The reaction O-H* + MoF6 → O-MoF5* + HF at a full inhibitor layer of bis(dimethylamino)dimethylsilane (bound by SiMe2(NMe2)2 + H* → SiC4H12N* + C2H7N; 1.8 per nm²), less one molecule per cell, on a-Al₂O₃ with a surface OH coverage of 7.2 per nm² (1.11 nm² cell) was studied in r2SCAN+rVV10 (remark: not checked against measurements; one patch of a glass that a learned potential made; the slab has a lower form), where its change in transition-state energy on inhibition, inhibited minus uninhibited, most favourable site on each surface equals -0.03 eV.